First-principles data

r²SCAN+rVV10 run on (210) GeNiZr surface in Pnma, spin-restricted finished: vacuum work function = 4.33 eV
r²SCAN+rVV10 run on (112) CuLaSb2 surface in P4/nmm finished: vacuum work function = 4.17 eV
DFT-r2SCAN run on RhGe in Pnma, (010) surface finished: vacuum work function = 4.62 eV
DFT-r2SCAN run on (150) B4Mo2V surface in Immm finished: vacuum work function = 4.69 eV
DFT-r2SCAN run on (112) Au3Y surface in I4/mmm finished: vacuum work function = 4.12 eV
DFT-r2SCAN run on (10-10) Ga3Ni2Pt surface in P6/mmm, spin-restricted finished: vacuum work function = 4.27 eV
DFT-r2SCAN run on C14 Laves phase KAu2 in P63/mmc, (0001) surface finished: vacuum work function = 2.73 eV
DFT-r2SCAN run on (10-17) CuPt2Sn4 surface in R-3m finished: vacuum work function = 4.43 eV
DFT-r2SCAN run on (001) Er2PbPt2Sm3 surface in I-42m finished: vacuum work function = 3.99 eV
DFT (LDA) run on (01-13) N4Pt2Ti5 surface in P-3m1 finished: vacuum work function = 3.82 eV
DFT-r2SCAN run on (100) HfNTi4 surface in C2/c finished: vacuum work function = 3.74 eV
DFT-r2SCAN run on (10-13) Al2Ge2Tm surface in P63/mmc finished: vacuum work function = 4.16 eV